When the reaction Al(acac)* → Al* + acac* on Ni(111) (acac: acetylacetonate) is calculated with rev-vdW-DF2, the Al–O distance in the transition state, breaking bond is 2.70 Å, the magnitude of the imaginary vibrational wavenumber at the saddle point, slab kept rigid is 102 cm-1, the net QTAIM charge on the adsorbate in the transition state is -0.08 e and the ΔZPE‡ (forward) is -0.10 eV.
We ran r2SCAN+rVV10 on the band of the bend of SiH bonded to three Si (2 modes per cell) at the reacting site before the step SiH2Cl* → SiH* + HCl(g) (at two bonded surface atoms (Ge-SiH2Cl and Ge-H)) on otherwise H-covered Si(110) (1.3 nm² cell) and found that its intensity-weighted ⟨ν̃_harm⟩ is 631 cm-1 and its harmonic wavenumber after deuteration (H → D) is 471 cm-1.
When WF6 adsorbed on bare Pt(111) (coverage 0.94 per nm², intact) is calculated with r2SCAN+rVV10 (remark: the program warned about an electronic state), the distortion energy of the surface on adsorption is 0.00 eV, the E(adsorbate in adsorbed geometry) − E(relaxed free adsorbate) is 0.00 eV, the adsorbate-surface interaction energy E_int at the adsorbed geometry is -0.44 eV and the non-local van der Waals contribution to the adsorption energy is -0.32 eV.
We ran optB88-vdW//rev-vdW-DF2 on SiH3SiH* dissociation into SiH3* and SiH* on the Co/Si-terminated CoSi(100) surface (remark: the same calculation in rev-vdW-DF2 missed its lab check) and found that its barrier height from the adsorbed reactant to the transition state is 0.37 eV.